Simulation summary

When the etch step *OH + *OH → *O + H2O(g) (H2O forming from OH and a neighbouring OH; once the site has reacted with 2 HCl) on clean a-HfO₂ (1.19 nm² supercell) is calculated with HSE06-D3(BJ)//r2SCAN+rVV10 (remark: not checked against measurements; one patch of a glass that a learned potential made; the initial surface may have a lower form), the ΔE_r for forming the separated products is 2.07 eV and the reaction energy to the adsorbed products, before desorption is 0.92 eV. When the reaction O-H* + MoO2Cl2 → O-MoO2Cl* + HCl at a full inhibitor layer of 3-hexyne (bound by hexyne + H* → C6H11*; 2.7 per nm²), less one molecule per cell, on a-TiO₂ slab with 4.1 surface OH per nm² (surface cell area 1.46 nm²) is calculated with rev-vdW-DF2//r2SCAN+rVV10 (remark: not checked against measurements; one patch of a glass that a learned potential made), the energy change of reaction from isolated reactants to adsorbed products is -0.72 eV. We ran RPBE//r2SCAN+rVV10 on the reaction O-H* + SiMe2(NMe2)2 → O-SiMe2(NMe2)* + HNMe2 (first ligand exchange) on amorphous SiO₂ with an areal OH density of 4.1 groups/nm² (1.45 nm² supercell) (remark: not checked against measurements; one patch of a glass that a learned potential made; other bonds change too) and found that its energy of reaction between isolated reactants and isolated products is -0.36 eV, its ΔE_rxn from the separated reactants to the adsorbed products, prior to desorption is 0.09 eV and its desorption energy of the gas-phase product is -0.44 eV. When the reaction PtCl2* → PtCl* + Cl* on Si-terminated PtSi(011) (axes b < a < c) is calculated with r2SCAN+rVV10//rev-vdW-DF2 (remark: this method puts whole depositions too far uphill), the reaction energy at infinite separation of the adsorbed species is -0.63 eV. When the reaction N-H* + Ru(EtCp)(NC4H4) → N-Ru(NC4H4)* + EtCpH (Ru(EtCp)(NC4H4) = (ethylcyclopentadienyl)(pyrrolyl)ruthenium) on AlN(0001) with every outermost Al atom capped, 75% by NH₂ and 25% by NH₃ (surface cell area 1.00 nm²) is calculated with HSE06-D3(BJ)//r2SCAN+rVV10 (remark: not checked against measurements; the polar slab has an unscreened field), the energy change of reaction from isolated reactants to adsorbed products is -0.08 eV. When the elementary step AlH₃(N(CH₃)₃)* → AlH₂(N(CH₃)₃)* + H* over the Al-terminated Al₃Ti(110) slab is calculated with r2SCAN+rVV10//rev-vdW-DF2 (remark: this method puts whole depositions too far uphill), the reaction energy at infinite separation of the adsorbed species is -0.19 eV. When COOH* → CO* + OH* on Si-terminated Mo₃Si(110) is calculated with r2SCAN+rVV10//rev-vdW-DF2 (remark: not checked against measurements), the reaction energy at infinite separation of the adsorbed species is -1.11 eV. When the reaction WO₂Cl₂* + SiCl₃* → WO₂Cl* + SiCl₄* on the Si-terminated tetragonal WSi₂(112) surface is calculated with rev-vdW-DF2 (remark: this method puts whole depositions too far uphill), the reaction energy at infinite separation of the adsorbed species is 0.67 eV. When the reaction CH3* → CH2* + H* (decomposition of an adsorbed fragment; the group's H moves to a surface C atom that is two bonds from its site) at two neighbouring top atoms (C-CH3 and bare C) on otherwise H-covered 4H-SiC(0001̄) (0.98 nm² supercell) is calculated with rev-vdW-DF2//r2SCAN+rVV10 (remark: not checked against measurements), the reaction energy is -0.13 eV. We ran rev-vdW-DF2//r2SCAN+rVV10 on the reaction RuCp2 → C10H9Ru* + H* (by C-H scission; RuCp2 = bis(cyclopentadienyl)ruthenium) at a full inhibitor layer of aniline (bound by aniline → C6H6N* + ½ H2; 5.4 per nm²), less one molecule per cell, on bare Cu(111) (1.48 nm² cell) (remark: not checked against measurements) and found that its energy change of reaction from isolated reactants to adsorbed products is 2.33 eV. We ran RPBE//rev-vdW-DF2 on the cyclo[CH(SiCl)CHCHCHCH](a) → cyclo[CH(Si)CHCHCHCH](a) + Cl(a) step on a NbSi₂(101̄2) slab with Si termination (remark: not checked against measurements) and found that its reaction energy at infinite separation of the adsorbed species is -0.66 eV. We ran rev-vdW-DF2 on splitting of CHNH₂* into NH₂* + CH* on the mixed aluminum/iridium-terminated IrAl(110) surface (remark: not checked against measurements) and found that its reaction energy at infinite separation of the adsorbed species is 0.26 eV. We ran r2SCAN+rVV10//rev-vdW-DF2 on the H-transfer step from adsorbed BHCl₂ to the Co(0001) surface, BHCl₂* → BCl₂* + H* (remark: not checked against measurements) and found that its reaction energy at infinite separation of the adsorbed species is 0.24 eV. When the reaction Rh(C2H4)2(acac)* + H* → Rh(C2H4)2* + Hacac* on Rh(211) (Hacac: acetylacetone (enol), acac: acetylacetonate) is calculated with r2SCAN+rVV10//rev-vdW-DF2 (remark: this method puts whole depositions too far uphill; a pose with a barely broken bond is lower; the slab's lower magnetic state isn't used), the reaction energy at infinite separation of the adsorbed species is -1.12 eV. When the reaction RuCp2 → C10H9Ru* + H* (by C-H scission, with the H going to the surface's N; RuCp2 = bis(cyclopentadienyl)ruthenium) on bare TiN(100) (1.16 nm² cell) is calculated with optB88-vdW//r2SCAN+rVV10 (remark: not checked against measurements), the energy change of reaction from isolated reactants to adsorbed products is 0.02 eV. We ran r2SCAN+rVV10//rev-vdW-DF2 on the H-transfer step from adsorbed CH₃C(O)CHC(CH₂)O to the Ru(0001) surface, CH₃C(O)CHC(CH₂)O* → CH₂C(O)CHC(CH₂)O* + H* (remark: not checked against measurements) and found that its reaction energy at infinite separation of the adsorbed species is -0.65 eV. We ran r2SCAN on r2SCAN+rVV10 geometries on the reaction Hf-O + HF → Hf-F + H-O of one molecule with one Hf-O bond in vitreous HfAl₂O₅ (average of 3 typical bonds) (remark: the same calculation in r2SCAN+rVV10 missed its lab check on reaction energies; a learned potential made the glass; the search is unsure in glasses with a metal; many such bonds gave no path) and found that its ΔE_r with respect to the isolated gas molecule and the empty glass host (exothermic if < 0) is -0.17 eV. We ran optB88-vdW//rev-vdW-DF2 on the O-transfer step from adsorbed CH₃O to the Mo(111) surface, CH₃O* → CH₃* + O* (remark: not checked against measurements) and found that its reaction energy at infinite separation of the adsorbed species is -0.97 eV. We ran rev-vdW-DF2 on the reaction MoOCl2* → MoCl2* + O* on Mo/N-terminated β-Mo2N(001) (remark: this method puts whole depositions too far uphill) and found that its reaction energy at infinite separation of the adsorbed species is 0.41 eV. We ran rev-vdW-DF2//r2SCAN+rVV10 on the etch step *ReO3 + *Cl → ReO3Cl(g) (the Re is an adatom, and takes Cl from the terrace) on Re(0001) with 3.8 Cl per nm² on its terrace (1.05 nm² cell) (remark: not checked against measurements; other bonds change too) and found that its ΔE_r for forming the separated products is 3.79 eV, its reaction energy to the adsorbed products, before desorption is 0.25 eV, its desorption energy of the volatile product is 3.54 eV and its product desorption energy, starting from its lowest-energy adsorption mode found is 2.93 eV. We ran r2SCAN+rVV10//rev-vdW-DF2 on the surface reaction SiO_ads → O_ads + Si_ads on the Si termination of IrSi(011) (unit cell with b < a < c) (remark: not checked against measurements) and found that its reaction energy at infinite separation of the adsorbed species is 1.39 eV. We ran RPBE//rev-vdW-DF2 on the reaction Ir(acac)(CO)2* + O* → Ir(acac)(CO)* + CO2* on Ir(111) (acac: acetylacetonate) (remark: this method puts whole depositions too far uphill) and found that its reaction energy at infinite separation of the adsorbed species is 0.02 eV. When the reaction Si-H + HF → Si-F + H2 of one molecule with one Si-H bond in hydrogenated amorphous silicon (a-Si:H) containing 10% hydrogen (H₁₂Si₁₀₈ supercell) (for a typical Si–H bond of 1.5 Å, d(Si–H) = 1.50 Å and d(Si–Si) = 2.30, 2.30, 2.36 Å at the attacked Si, departing H coordinated to 1 Si) is calculated with r2SCAN on r2SCAN+rVV10 geometries (remark: the same calculation in r2SCAN+rVV10 missed its lab check on reaction energies; a learned potential made the glass; some cells of the glass have a lower form), the net reaction energy (zero at infinitely separated molecule and glass, byproduct evolved as free gas, exothermic negative) is -0.97 eV. When the reaction Ta((CH3)3CN)(N(CH3)2)3* → Ta((CH3)3CN)(CH3NCH2)(N(CH3)2)2* + H* on Si-terminated TaSi2(10-12) is calculated with r2SCAN+rVV10//rev-vdW-DF2 (remark: this method puts whole depositions too far uphill), the reaction energy at infinite separation of the adsorbed species is -0.25 eV. We ran rev-vdW-DF2 on the reaction C6H6* → cyclo[CCHCHCHCHCH]* + H* on Si-terminated C54-TiSi2(111) precovered with 18.4 Si per nm² (1.36 nm² cell) (remark: not checked against measurements; the surface itself rearranges; the layer rearranges into a lower form than its reference; an adsorbed state may be short-lived; the layer is metastable) and found that its reaction energy at infinite separation of the adsorbed species is -1.22 eV. We ran optB88-vdW//rev-vdW-DF2 on the surface dissociation step H₂O* + * → OH* + H* on Ni/Si-terminated NiSi(111) (remark: not checked against measurements) and found that its reaction energy at infinite separation of the adsorbed species is -1.50 eV. When the etch step (*Ge)2(*SiH)GeH + F(g) → (*Ge)2(*SiH)Ge• + HF(g) (F• taking H) on Si₀.₅Ge₀.₅(100)(2×1) with two H per dimer (one on each atom) (cell area 1.22 nm²) is calculated with r2SCAN+rVV10 (remark: not checked against measurements; one random arrangement of the alloy), the E(separated products) − E(separated reactants) is -2.80 eV, the ΔE (separated reactants → adsorbed products) is -3.05 eV and the desorption energy E_des of the volatile product is 0.25 eV. When the elementary step N₂_ads → 2 N_ads at the Si-terminated NiSi₂(111) surface is calculated with optB88-vdW//rev-vdW-DF2 (remark: not checked against measurements), the reaction energy at infinite separation of the adsorbed species is 0.97 eV. We ran r2SCAN+rVV10 on the reaction SiMe2(nOct)(NMe2) → SiMe2(nOct)* + NMe2* (SiMe2(nOct)(NMe2) = (dimethylamino)dimethyl(octyl)silane) on a-Al₂O₃ slab with 7.2 surface OH per nm² (surface cell area 2.22 nm²) (remark: not checked against measurements; one patch of a glass that a learned potential made; other bonds change too; the slab has a lower form) and found that its energy change of reaction from isolated reactants to adsorbed products is -0.72 eV. We ran rev-vdW-DF2//r2SCAN+rVV10 on the ligand transfer F* + BCl3 → Cl* + BFCl2, which hands Cl to a top Ga atom (originally bonded to 5 F) on GaF3(01-12) at its fivefold site (2.01 nm² cell) (remark: not checked against measurements; the ligand ends on another atom) and found that its E_rxn, isolated reactants to isolated products is -0.79 eV and its desorption energy of the volatile product is -0.01 eV. We ran rev-vdW-DF2//r2SCAN+rVV10 on the reaction MoOCl4 → MoOCl3* + Cl* at a full inhibitor layer of trimethoxy(propyl)silane (bound by Si(nPr)(OMe)3 → SiC5H13O2* + CH2O* + ½ H2; 2.0 per nm²), less one molecule per cell, on bare W(110) slab (surface cell area 1.48 nm²) (remark: not checked against measurements; other bonds change too; the reference layer relaxed to a lower form) and found that its energy change of reaction from isolated reactants to adsorbed products is -6.30 eV. When the H-transfer step from adsorbed CHCHCHC to the Ni(111) surface, CHCHCHC* → CCHCHC* + H* is calculated with optB88-vdW//rev-vdW-DF2 (remark: not checked against measurements), the reaction energy at infinite separation of the adsorbed species is -0.05 eV.